BLYP gives Co₆BGe₂ (P-62m, #189) a magnetic moment of 0.59 μB per atom.